DFT results

Ir (Fm-3m), free-standing 1.11 nm thick (111) film, 5 atomic layers, with 7.8 Cl atoms/nm² adsorbed in an ordered layer on the top face, 300 K, current along [10-1] by PBEsol + non-self-consistent spin-orbit coupling on rescaled r2SCAN geometries (remark: not checked against measurements; the adsorbed atoms are so close that they probably repel and overlap) → ballistic conductance per width 19.3 G₀/nm, ballistic conductance per cross-sectional area 1.35 ×10¹⁵ S/m², ratio to the bulk's ballistic conductance per area 0.696, ratio to the bulk's conductivity (at the same constant relaxation time) 0.427, ratio to the clean film's ballistic conductance (along the same crystal direction) 0.761